{"formula": "TiMnAl2", "sg": "P4/mmm", "case": "(100) surface, ending in half a plane of Al over TiMn", "xc": "DFT-r2SCAN", "isotropic surface stress f (tensile positive) [N/m]": 0.8}
{"formula": "NdOs2Si2", "sg": "I4/mmm", "case": "(103) surface, ending in Os over Si", "xc": "DFT-r2SCAN", "Δz of surface Os (positive away from the slab center) [Å]": -0.16}
{"formula": "CsAgBr2", "sg": "Cmcm", "case": "(021) surface, ending in Br over Ag, from the bulk band edges", "xc": "DFT-HSE06", "CBM depth below vacuum [eV]": 3.97}
{"formula": "orthorhombic diantimony trioxide", "sg": "Pccn", "case": "Cu interstitial", "xc": "r2SCAN with HSE06 band edges", "(2+/+) charge transition level above the VBM [eV]": 0.72, "(2+/+) charge transition level below the CBM [eV]": 2.47, "(+/−) charge transition level above the VBM [eV]": 2.56, "(+/−) charge transition level below the CBM [eV]": 0.63}